revTPSS gives N substituting for C (site 4 of 5) in SiC (space group P3m1) (1 in 20) (remark: doubtful) a net spin moment of the cell of 0.103 μB and a largest spin moment on one atom of 0.004 μB.
r2SCAN predicts that a sheet of HfSSe (space group No. 156) (5 layers) (remark: doubtful) has an ionization potential of 5.9 eV.